Calculated properties

Calculations on CuAlSTe (No. 25) with HSE06 yield an energy relative to the ordered I212121 structure of 15.83 meV per atom. With HSE06, we obtain for TiSSe (No. 9) (remark: doubtful: it includes the strain energy of another functional's geometry) an energy relative to the ordered I212121 structure of -0.006 meV per atom. Calculations on AgGaSO (P1) (P1 order with 55% unlike pairs) with B1WC (remark: doubtful: it includes the strain energy of another functional's geometry) yield an energy relative to the ordered I212121 structure of 2.200 meV per atom.